First-principles data

formula & symmetry & method & cell volume per atom [Å3/atom] \\
\hline
B82-Zr2Al & P6_3/mmc & LAK & 21 \\
cubic Na2LiRhH6 & Fm-3m & PBEsol & 9 \\